Computed values

[r2SCAN+rVV10//rev-vdW-DF2] step from cyclo[C(CHCH)CCCHCH]* and O* (initial state) to cyclo[C(CHC)CCCHCH]* and OH* (final state) on the Ru(10-15) facet (remark: not checked against measurements): ΔE_rxn (species adsorbed separately) = 0.23 eV
[rev-vdW-DF2] ring opening of adsorbed cyclo[CH(O)CHCHCHCHCH] to CHCHCHCHCHCHO* on Rh(111) (remark: not checked against measurements): ΔE_rxn (species adsorbed separately) = -0.06 eV
[RPBE//rev-vdW-DF2] decomposition of adsorbed SiH4 to adsorbed SiH3 and adsorbed H on silicon-terminated tetragonal MoSi2(112) with 16.9 extra silicon atoms preadsorbed per square nanometer, 1.24 nm² cell (remark: not checked against measurements; the surface itself rearranges; the layer rearranges into a lower form than its reference; the layer has a lower arrangement that the search missed): ΔE_rxn (species adsorbed separately) = -1.45 eV
[RPBE//rev-vdW-DF2] reaction Ni(acac)2* → Ni(acac)* + acac* on Si-terminated NiSi2(111), acac: acetylacetonate (remark: this method puts whole depositions too far uphill): ΔE_rxn (species adsorbed separately) = -1.58 eV
[RPBE//rev-vdW-DF2] reaction Ir(CH2CHCH2)(CO)3* + O* → Ir(CH2CCH2)(CO)3* + OH* on the Ir(211) surface (remark: this method puts whole depositions too far uphill): ΔE_rxn (species adsorbed separately) = -0.88 eV
[r2SCAN+rVV10] Si(111) terminated with one H per outermost Si atom, etch step (*Si)GeH(OH)2 → *SiH + Ge(OH)2(g) (Ge(OH)2 leaving), 1.15 nm² cell (remark: not checked against measurements): reaction energy to the adsorbed products, before desorption = 0.56 eV
[r2SCAN+rVV10] a-SiO2 (F coverage: 4.1 nm⁻²), reaction BuSH → SBu* + H* (by S-H scission, opening one of the surface's Si-O bonds; BuSH = butanethiol), 1.45 nm² cell (remark: not checked against measurements; one patch of a glass that a learned potential made; the slab has a lower form): reaction energy before product desorption, relative to the separated reactants = -0.22 eV
[r2SCAN+rVV10//rev-vdW-DF2] reaction Co(acac)2* → Co(CH3C(O)CHC(CH2)O)(acac)* + H* on Co/Si-terminated CoSi(100), acac: acetylacetonate (remark: this method puts whole depositions too far uphill; the energy of spin polarization is rev-vdW-DF2's; may be bound too weakly, as this method favours another spin; the slab's lower magnetic state isn't used): ΔE_rxn (species adsorbed separately) = 0.18 eV
[optB88-vdW//rev-vdW-DF2] the reaction SiBr2CH3* → CH3* + SiBr2* on Mo(110) (remark: not checked against measurements): ΔE_rxn (species adsorbed separately) = -1.28 eV
[ωB97M-V//r2SCAN+rVV10] amorphous Si3N4 with 4.3 NH2 and 4.3 NH per nm², reaction N-H* + SiCl4 → N-SiCl3* + HCl, 1.16 nm² cell (remark: not checked against measurements; its edge-sharing tetrahedra may be unusually reactive; one patch of a glass that a learned potential made; the adsorbed by-product has given its proton to another atom; the slab has a lower form): reaction energy before product desorption, relative to the separated reactants = -1.90 eV, ΔE_des (gaseous product) = 1.26 eV
[RPBE//rev-vdW-DF2] CH3CHCH2* → CH2CHCH2* + H* on the Al-terminated θ-CuAl2(001) surface (remark: not checked against measurements): ΔE_rxn (species adsorbed separately) = 0.35 eV
[RPBE//r2SCAN+rVV10] TiN(111), with a full layer of O in the places of the next N, and H on one O in three, carrying the product of Mo(CO)6 → Mo(CO)5* + CO, reaction Mo(CO)5* + H2 → Mo(CO)5(H2) (which leaves the surface), 0.93 nm² cell (remark: not checked against measurements; a structure isn't fully relaxed; the precursor's own reaction is doubtful): overall reaction energy, separated reactants to separated products = -0.54 eV, ΔE_des (gaseous product) = -0.22 eV
[r2SCAN+rVV10] hydrogenated amorphous silicon carbide (SiC:H) with 42% H (modelled as Si40C44H60), reaction Si-Si + NH3 → Si-NH2 + H-Si of one molecule with one Si-Si bond, lowest found in a search over such bonds (remark: this method missed its lab check on reaction energies; the glass is a bond-switching model): product-state energy with the free molecule plus empty glass as the zero of energy (negative = more stable) = -0.38 eV
[rev-vdW-DF2 on r2SCAN+rVV10 geometries] a-SiCN:H (39 at.% H, Si36N22C28H54), reaction Si-N + HBr → Si-Br + H-N of one molecule with one Si-N bond, at one 1.77 Å bond picked for a low transition state, with the attacked Si bonded to 1 H, 1 N and 2 C, and the leaving N to 1 H and 2 Si at angles of 114° and 121° to the bond (remark: the same calculation in r2SCAN+rVV10 missed its lab check on reaction energies; the glass is a bond-switching model): product-state energy with the free molecule plus empty glass as the zero of energy (negative = more stable) = -1.52 eV
[optB88-vdW//rev-vdW-DF2] reaction N(CH3)2(a) → CH3NCH2(a) + H(a) on Al-terminated γ-TiAl(110) (remark: not checked against measurements): ΔE_rxn (species adsorbed separately) = 0.16 eV
[rev-vdW-DF2] loss of one H atom from adsorbed CH2C to the Hf/N-terminated HfN(100) surface, leaving CHC* and H* (remark: not checked against measurements; the program warned about an electronic state): ΔE_rxn (species adsorbed separately) = -0.29 eV